According to DFT (PBEsol), tetragonal TaAl3 (I4/mmm) (D022 structure, in compression along [100], other stresses relaxed) (remark: not checked against measurements) has an ideal compressive strength (first peak of the true stress) of 19.5 GPa and an engineering compressive strain at the peak stress of 11 %.